Calculated properties

Q: What does PET-OMAD-S (machine-learned potential) give for Ta2AlGe [Immm]?
A: The bulk modulus B0 is 156 GPa.

Task: estimate the MACE-MPA-0 (machine-learned potential) result for ordered Mg0.8Zn0.2S [C2/m].
Answer: bulk modulus B0 73 GPa

Task: estimate the GFN1-xTB (tight binding) result for TlIn3PAs3 [Amm2].
Answer: bulk modulus B0 52 GPa

Task: estimate the MACE-MPA-0 (machine-learned potential) result for PtCoGeSi [P21/m].
Answer: bulk modulus B0 170 GPa

Task: estimate the MACE-MPA-0 (machine-learned potential) result for ScAlO3 [Cm].
Answer: bulk modulus B0 158 GPa
As measured, ScAlO3 (orthorhombic perovskite, Pnma) has a bulk modulus of 232 GPa (298 K).

Q: What does optB86b-vdW give for Ni?
A: The bulk modulus B0 is 211 GPa.
When it is measured, the bulk modulus is 190 GPa (fcc).

Task: estimate the revTPSS result for gamma-CuI.
Answer: bulk modulus B0 44 GPa
Experimentally, it has a bulk modulus of 35.5 GPa.

Q: What does PET-OMat-S (machine-learned potential) give for TaAs [I41md]?
A: The bulk modulus B0 is 175 GPa.

Task: estimate the rigid-ion Morse (force field) result for ordered Sr0.5Ca0.5TiO3 [P4/mmm].
Answer: bulk modulus B0 173 GPa

Task: estimate the PET-OMAD-S (machine-learned potential) result for CuBiV2O7 [C2].
Answer: bulk modulus B0 59 GPa

Q: What does PET-OMat-S+D3(BJ) (machine-learned potential) give for ordered In0.5Al0.25Ga0.25Sb0.75As0.25 [Amm2]?
A: The bulk modulus B0 is 50 GPa.

Task: estimate the PBE+D3(BJ) result for S [P3121].
Answer: bulk modulus B0 16 GPa
Experimentally, S (orthorhombic, Fddd) has a bulk modulus of 7.7 GPa.

Q: What does SevenNet-0 (machine-learned potential) give for In3Al3As2Sb4 [Cm]?
A: The bulk modulus B0 is 45 GPa.

Q: What does MACE-MPA-0 (machine-learned potential) give for AgMg2InSe4 [Cm]?
A: The bulk modulus B0 is 42 GPa.

Task: estimate the GGA-PBEsol result for ordered NiZnSb0.5As0.5 [P4mm].
Answer: bulk modulus B0 128 GPa

Task: estimate the PET-OMat-S+D3(BJ) (machine-learned potential) result for BeTe2 [Pa-3].
Answer: bulk modulus B0 59 GPa

Task: estimate the GGA-PBEsol result for Cu (remark: doubtful).
Answer: bulk modulus B0 174 GPa
Measurements on it find a bulk modulus of 140 GPa (cold-drawn).

Q: What does PET-OMAD-S+D3(BJ) (machine-learned potential) give for Sb4STe5 [Pm]?
A: The bulk modulus B0 is 44 GPa.

Task: estimate the PET-OMat-S (machine-learned potential) result for RuSiS4 [Cmmm].
Answer: bulk modulus B0 104 GPa

Q: What does MACE-MPA-0 (machine-learned potential) give for ordered Hg0.5Zn0.5S [P3m1]?
A: The bulk modulus B0 is 57 GPa.

Task: estimate the SevenNet-l3i5 (machine-learned potential) result for Fe5NiO8 [F-43m].
Answer: bulk modulus B0 94 GPa

Q: What does PBE+D3(BJ) give for Mg3SeTe2 [P3m1]?
A: The bulk modulus B0 is 41 GPa.

Task: estimate the GGA-PBEsol result for W2MoN3 [P-6m2].
Answer: bulk modulus B0 388 GPa

Task: estimate the GGA-PBEsol result for YP [Fm-3m].
Answer: bulk modulus B0 92 GPa